formula & symmetry & functional & remark & result \\
\hline
trigonal FeRhIr & #156 & r2SCAN & - & largest local spin moment inside an integration sphere 3.13 Bohr magnetons \\
rhombohedral Sr2InRh3O8 & #160 & r2SCAN & - & effective mass of conduction electrons within the a–b plane 1.1 m_e; electron effective mass along c 1.7 m_e \\
Hf3TiRu4 & Pmmm & r2SCAN & - & reflectance (λ = 450 nm) 52 %; reflectance (λ = 550 nm) 53 %; reflectance (λ = 633 nm) 55 %; reflectance (λ = 650 nm) 55 % \\
tetragonal Hf2Pt2In & #127 & r2SCAN & - & number of electrons in occupied 5p states per In atom 2.4; EF-referenced center of mass of the occupied In 5p partial DOS -3.28 eV \\
orthorhombic BaCa2RhO5 & #71 & r2SCAN & - & K0 131 GPa \\
orthorhombic Ni3Ir & #59 & r2SCAN & - & local magnetic moment on Ir 0.95 Bohr magnetons \\
orthorhombic ScTi5Fe6 & #71 & r2SCAN & - & real part of the dielectric function at 633 nm 19; imaginary part of the relative permittivity at 633 nm 37 \\
triclinic C13H32Br2N2O2 & #1 & r2SCAN+rVV10 & - & me* 0.80 m_e \\
Li5CrBr2Cl6 & Cmmm & r2SCAN+U & - & absolute value of the nuclear quadrupole coupling constant of bromine 147 MHz; position of the highest-frequency peak in the bromine NQR spectrum 73.7 MHz \\
monoclinic Li3Tm2ScSe6 & #12 & r2SCAN & 4f levels left out & calculated Eg^dir 2.37 eV \\
monoclinic BaMo2(P2O7)2 & #15 & r2SCAN+U & - & effective valence band density of states (300 K) 4.3e+20 cm^-3; E(VB) − E(VB−1) in the spin channel of the valence-band maximum 0.00 eV; energy separation between the spin-up and spin-down valence-band maxima 0.33 eV \\
tetragonal Ca2MnIr4P3 & #115 & r2SCAN & - & EFG tensor eigenvalue Vzz for Ca 1.17 ×10²¹ V/m²; Ca-site field-gradient asymmetry parameter 0.55; absolute value of the nuclear quadrupole coupling constant of calcium 1.15 MHz; position of the highest-frequency peak in the calcium NQR spectrum 0.239 MHz; EFG tensor eigenvalue Vzz for Mn 1.33 ×10²¹ V/m²; Mn-site field-gradient asymmetry parameter 0.00 \\